crystal, space group, case, functional, remark, result
rutile TiO2, P42/mnm, interstitial Cl, DD-RSH-CAM, this charge state isn't settled, "d_min(Cl–O), q = +5 1.47 Å; d_min(Cl–O), q = +3 1.54 Å"
LiNbO3-type lithium metatantalate, -, interstitial Cl, DFT (r2SCAN), the guest may have taken a host atom's site, "d_min(Cl–O), q = +5 1.51 Å"